DFT results

Within LAK with a full core hole on r2SCAN geometries, an O atom (neighbours Ga at 1.88 Å (which has 4 O), Zn at 2.01 Å (4 O), Zn at 2.03 Å (4 O), Zn at 2.03 Å (4 O)) in a-Ga-Zn-O (cation ratio Ga:Zn = 2:1) (undefected host, quenched structure no. 4, broadening width 1 eV, energies corrected to reproduce the experimental peak in ZnO) (remark: not checked against measurements; a learned potential made the glass) is found to have a cross section at the 1st of 3 maxima in the O K-edge NEXAFS spectrum of 1.65 Mb, an O K-edge absorption cross section at the 2nd of 3 peaks of 0.71 Mb and a maximum cross-section of the 3rd of 3 peaks in the O K-edge absorption spectrum of 0.36 Mb.
Within LAK with a full core hole on r2SCAN geometries, a hydroxyl's O at interstitial H (charge +1) in amorphous indium gallium zinc oxide with an atomic ratio of In:Ga:Zn = 4:2:3 (remark: such values missed their lab check; a learned potential made the glass; some sites aren't minima in HSE06; some sites include a lasting rearrangement of the glass) is found to have an O K-edge XANES onset energy shift with respect to the same atom in the defect-free host, averaged over the 6 sites where the absorber is bonded to 2 In and 1 Zn of 1.93 eV, an O K-edge XANES onset-energy shift relative to the defect-free host at the same atom, averaged over the 4 sites coordinated by 3 In of 2.13 eV, a shift of the intensity-weighted mean energy of the oxygen K-edge absorption from the same atom's defect-free value, averaged across 24 sites of 0.96 eV, a ΔE_centroid (O K-edge XAS, same atom with defect minus without, min over 24 sites) of 0.46 eV and a shift in the centre of gravity of the O K-edge absorption with respect to the same atom in the absence of the defect, maximum across 24 sites of 1.47 eV.
Within ωB97M-V//r2SCAN+rVV10, MeOH adsorbed on fluorinated α-Al2O3(1-102), with 8.2 terminal F and 8.2 bridging F per nm² (intact molecule, surface coverage 0.82 nm^-2) (remark: not checked against measurements; the surface is metastable, as it has a lower form; a bond of the surface opens) is found to have a binding energy to the surface (negative if bound) of -2.18 eV.
Within transition-state theory with Eckart tunneling on r2SCAN-D4//ωB97X-D3(BJ), the gas-phase chlorination of CpRu(CO)2Et by TiCl4 to CpRu(CO)2Cl, with Ti(C2H5)Cl3 as coproduct (remark: not checked against measurements) is found to have a log10 rate constant (cm3 molecule-1 s-1, 100 °C, high-P limit) of -35.4, a log10 rate constant (cm3 molecule-1 s-1, 200 °C, high-P limit) of -31.1, a log10 rate constant (cm3 molecule-1 s-1, 300 °C, high-P limit) of -28.3 and a log10 rate constant (cm3 molecule-1 s-1, 400 °C, high-P limit) of -26.4.
substitutional Cl_Co at the coincidence boundary between B20 CoSi (001) and Ti (0001) (one solute per 1.15 nm² of interface, lattice-matched at 6:15 surface cells with a 0° twist, mismatch strain of 3.4% and -0.5% taken up by Ti) was studied in DFT (PBEsol) (remark: not checked against measurements; an idealized interface, with no sites tried inside the Ti; the partner has distorted; a lower, rearranged form isn't counted; the interface was relaxed in a higher electronic state; the solute relaxes over 1 Å off that site), where its lowest segregation energy, referenced to a substitutional site in bulk CoSi (negative values favour segregation) equals -5.60 eV.
Within DD-r2SCAN, Mg on B's site in h-BN in P63/mmc (net spin 2 μB at charge +1 and 1 μB at charge 0) (remark: it has rearranged away from the named sites; such values missed their lab check) is found to have a Franck–Condon shift d_FC in charge state +1, from the geometry of charge state 0 of 0.61 eV, a Huang–Rhys factor S for relaxation in charge state +1 from the geometry of charge state 0 of 11, an effective vibrational energy ħΩ of the charge +1 state along the +1/0 configuration coordinate of 47 meV, a Franck–Condon shift d_FC in charge state 0, from the geometry of charge state +1 of 0.69 eV, a Huang–Rhys factor S for relaxation in charge state 0 from the geometry of charge state +1 of 11 and an effective vibrational energy ħΩ of the charge 0 state along the +1/0 configuration coordinate of 54 meV.
Within DFT-LDA, rock-salt AlN co-doped with 2.08 at.% Li and 4.17 at.% Ti (cation basis) (zero stress, one Al45Ti2LiN48 special quasirandom structure (SQS)) (remark: the same calculation in r2SCAN+rVV10 missed its lab check) is found to have an energy referenced to the wurtzite polymorph of 141.8 meV per formula unit.
Ar trapped at a vacancy in Al in Fm-3m (Ar next to 12 Al, including the vacancy's formation, Ar taken from Ar gas) was studied in r2SCAN+rVV10 on rescaled r2SCAN geometries (remark: not checked against measurements), where its solution energy E_sol excluding zero-point energy equals 5.27 eV and its ZPE-corrected solution energy (ZPE from r2SCAN) equals 5.31 eV.
The reaction In-O-H* + Ti(OMe)4 → In-O-Ti(OMe)3* + MeOH (next cycle's ligand exchange; following O-H* + InMe3 → O-InMe2* + CH4 and then O-InMe2* + H2O → O-InMe(OH)* + CH4 and then O-InMe(OH)* + H2O → O-In(OH)2* + CH4; the grafted In is bonded to one O and one OH of the surface) on α-cristobalite SiO2(101) at a hydroxyl coverage of 4.9 nm⁻² (one OH per silanol Si) (cell area 1.63 nm²) was studied in HSE06-D3(BJ)//r2SCAN+rVV10 (remark: the starting surface has a lower form), where its E_LUMO − E_vac of the slab after reaction, with any gaseous byproduct removed equals -2.09 eV.
Within HISS, a Si vacancy near the interface of nitrided SiO2 on Si(110) (in Si, 8.4 Å from interface 1, site coordinated by 4 Si, E_F at the Si VBM, chemical potential referenced to Si) (remark: one site in one model; not checked against measurements) is found to have a formation energy (q = +2) of 4.24 eV, a formation energy (q = +1) of 4.31 eV, a formation energy (q = 0) of 4.71 eV, a formation energy (q = -1) of 5.66 eV and a formation energy (q = -2) of 6.84 eV.
monolayer GaSe-type AlS on a polar monolayer of α-In2Se3-type Ga2S3 (1×1 on 1×1 cells, the polar layer strained to fit, the polar layer's dipole away from GaSe-type AlS, which lies on its sixfold side) was studied in HSE06 on r2SCAN+rVV10 geometries (remark: not checked against measurements), where its valence band offset (GaSe-type AlS's edge minus the polar layer's) equals 0.728 eV, its valence band edge of GaSe-type AlS relative to the vacuum below the polar layer equals -5.027 eV, its conduction band offset (GaSe-type AlS's edge minus the polar layer's) equals 0.823 eV and its conduction band edge of GaSe-type AlS relative to the vacuum below the polar layer equals -2.216 eV.
the reaction Mo((CH3)3CN)2(N(CH3)2)2* → Mo((CH3)3CN)2(CH3NCH2)(N(CH3)2)* + H* on Si-terminated Mo5Si3(110) was studied in RPBE//rev-vdW-DF2, where its apparent activation barrier, referenced to the gas-phase reactant equals 2.60 eV.